First-principles data

clean (10-10) surface of AlN, surface Al atom (bonded to 3 N, and to F of the adsorbate; level with the adsorbate-free surface's top heavy atom; one of 2 alike) beside reacted XeF2 (split into Xe (on Al) and 2 × F (on Al)), coverage 1.08 per nm² | HSE06 ΔSCF on r2SCAN+rVV10 geometries (remark: its lab check passed, but had no case like this; its calibration, in a metal, may not carry over; other products may be lower; less sure, as electrons probably drifted into a level that the hole pulls down) | BE(Al 2p3/2) relative to E_vac of the surface prior to adsorption (single-line experimental calibration): 78.07 eV